DFT results

As2 Ga3 Sb1 [P3m1, No. 156], Sn_Sb defect (site 1 of 2), 1 in 6 / PBE (remark: doubtful) / total magnetic moment per cell 0.361 μB / largest atomic spin magnetic moment 0.029 μB
indium gallium nitride InGa5N6 [Pm, No. 6], V_Ga (q = 0) defect (site 2 of 5), 24-atom cell, from the pure elements / MACE-MPA-0 (machine-learned potential) / defect formation energy 6.90 eV
nickel tin bromide NiSnBr6 [R3, No. 146] / rev-vdW-DF2 (remark: doubtful) / harmonic mean of the directional hole effective masses 2.777 m0
CdI2-type hafnium diselenide, Nb_Hf defect, 1 in 9 / PBEsol (remark: doubtful) / total magnetic moment per cell 0.274 μB / largest atomic spin magnetic moment 0.107 μB
Fe-Ni compound Fe3Ni2 [C2/m, No. 12] / EAM (force field) / wavenumber of the lowest-lying optical phonon at the Brillouin zone centre (negative if imaginary) 149.0 1/cm
NaCl-type scandium bismuthide / BLYP / formation energy from the elements -0.69 eV per atom
Al4 As3 P1 [P-43m, No. 215] / PBE / volumetric mass density 3.306 g cm⁻³ / mean nearest-neighbour (NN) spacing 2.434 Å / lattice parameter a 5.674 Å / average distance from As to its 4 nearest neighbors 2.472 Å
Ni4InSb [P-6m2], (11-20) surface, 4.2 Å film / LDA / surface energy per unit area 1.33 J m-2